| compound | system | method | remark | result |
|---|---|---|---|---|
| bare W(110) surface | reaction pyrrole → NC4H4* + H* (by N-H scission), at a gas pressure of 10 Pa, in a 1.13 nm² simulation cell | transition-state theory on r2SCAN+rVV10 | this method missed its lab check on sticking probabilities; with estimated vibrations | log10 A (s⁻¹), reaction from the adsorbed state, 250 °C 13.5; log10 of the rate constant from the adsorbed state in s⁻¹ at 250 °C 6.0 |
| β-Si3N4(0001) with 6.0 OH and 6.0 NH per nm², carrying the product of Ru(dmbd)(CO)3 → Ru(dmbd)(CO)2* + CO | reaction Ru(dmbd)(CO)2* + H2 → RuH(CO)2(dmbd·H)*, at a gas pressure of 10 Pa, in a 1.50 nm² simulation cell | transition-state theory on r2SCAN+rVV10 | not checked against measurements; a lower path may exist; the saddle may be that of another motion; the slab has a lower form | log10 A (s⁻¹), reaction from the adsorbed state, 250 °C 13.7; log10 of the rate constant from the adsorbed state in s⁻¹ at 250 °C 5.3 |
| bare Ru(0001) surface | reaction Hf(OtBu)4 → Hf(OtBu)3* + OtBu* (Hf(OtBu)4 = tetrakis(tert-butoxo)hafnium) at a full inhibitor layer of trimethoxy(propyl)silane (bound by Si(nPr)(OMe)3 → SiC6H15O3* + ½ H2; 1.9 per nm²), at a gas pressure of 10 Pa, in a 1.57 nm² simulation cell | transition-state theory on r2SCAN+rVV10 | not checked against measurements; from a constrained structure, not a true saddle; the inhibitors move aside, over an unknown barrier; with estimated vibrations | log10 A (s⁻¹), reaction from the adsorbed state, 250 °C 11.8; log10 of the rate constant from the adsorbed state in s⁻¹ at 250 °C -21.6 |
| amorphous Al2O3 with 7.2 OH per nm² | reaction O-H* + MoO2Cl2 → O-MoO2Cl* + HCl at a full inhibitor layer of methanethiol (bound by MeSH + OH* → CH3S* + H2O; 4.5 per nm²), 1.11 nm² cell, gas at 10 Pa | transition-state theory on r2SCAN+rVV10 | not checked against measurements; one patch of a glass that a learned potential made; the slab has a lower form; with estimated vibrations | log10 A (s⁻¹), reaction from the adsorbed state, 400 °C 13.2; log10 of the rate constant from the adsorbed state in s⁻¹ at 400 °C 2.7 |
| amorphous MoO3 with 4.1 OH per nm² (a model of molybdenum's native oxide) | reaction O-[C3H9Si]* + HfCl4 → O-HfCl3* + [C3H9Si]Cl at a full inhibitor layer of (dimethylamino)trimethylsilane (bound by SiMe3(NMe2) + H* → SiC3H9* + C2H7N; 2.7 per nm²), 1.46 nm² cell, gas at 10 Pa | transition-state theory on r2SCAN+rVV10 | not checked against measurements; an unconfirmed saddle; one patch of a glass that a learned potential made; with estimated vibrations | log10 A (s⁻¹), reaction from the adsorbed state, 250 °C 13.1; log10 of the rate constant from the adsorbed state in s⁻¹ at 250 °C -1.7 |
| TiN(100) (clean surface) | reaction [C5H7O2]* + RuCp2 → C5H5* + [C5H7O2]Ru(C5H5)* (RuCp2 = bis(cyclopentadienyl)ruthenium) at a full inhibitor layer of acetylacetone (enol) (bound by Hacac → C5H7O2* + ½ H2; 3.4 per nm²), at a gas pressure of 10 Pa, in a 1.78 nm² simulation cell | transition-state theory on r2SCAN+rVV10 | not checked against measurements; from a constrained structure, not a true saddle; with estimated vibrations | log10 A (s⁻¹), reaction from the adsorbed state, 250 °C 12.8; log10 of the rate constant from the adsorbed state in s⁻¹ at 250 °C -44.5 |
| O-MoOF₃*-bearing amorphous SiO₂ surface with 4.1 OH per nm², made by O-H* + MoOF₄ → O-MoOF₃* + HF | reaction MoOF3* + H2 → MoHF3(OH)*, at a gas pressure of 10 Pa, in a 1.45 nm² simulation cell | transition-state theory on r2SCAN+rVV10 | not checked against measurements; one patch of a glass that a learned potential made; the slab has a lower form; with estimated vibrations | log10 A (s⁻¹), reaction from the adsorbed state, 250 °C 9.6; log10 of the rate constant from the adsorbed state in s⁻¹ at 250 °C -12.2 |
| amorphous Ta₂O₅ surface bearing 4.7 OH groups per nm² | reaction SiMe3(NMe2) → SiMe3* + NMe2* (SiMe3(NMe2) = (dimethylamino)trimethylsilane), at a gas pressure of 10 Pa, in a 1.27 nm² simulation cell | transition-state theory on r2SCAN+rVV10 | this method missed its lab check on sticking probabilities; one patch of a glass that a learned potential made; the slab has a lower form; with estimated vibrations | log10 A (s⁻¹), reaction from the adsorbed state, 250 °C 14.7; log10 of the rate constant from the adsorbed state in s⁻¹ at 250 °C 6.1 |